Calculations on the oxidation of the Al–P bond in the AlP cluster model AlCl2(H2O)-PH2 by H2O2 in aqueous solution (microsolvated by 3 additional H2O, c(etchant) = 1 mol/L, oxidation in multiple steps) with ωB97M-V/SMD//B3LYP-D4 (remark: this method missed its lab check; the change with temperature is unreliable; probably too high, as this functional overestimates saddles with a long O-O bond; the metal has fewer neighbors than in many solids, so may react far more easily than its film; the metal may hold too few waters; ωB97M-V's barriers on metals are below measured ones) yield a Gibbs energy barrier at 80 °C (largest rise from the reactants or any minimum reached first) of 84.4 kJ/mol and a log10 of the Eyring rate per bond in s⁻¹ (80 °C, 1 mol/L of etchant) of 0.4.
With CCSD(T)//ωB97X-D3(BJ), we obtain for gaseous Nb(NMe2)2 (name: bis(dimethylamido)niobium) (remark: not checked against measurements) a vertical ionization energy of 5.92 eV and an adiabatic ionization energy of 5.59 eV.